Formula; Space group; System; Functional; Average DOS within approximately ±0.4 eV of the Fermi level [states/eV per atom]
Mg15Bi; No. 187; indium dopant on a magnesium site (site 2 of 5), 1 out of 30; GGA-PBEsol; 0.439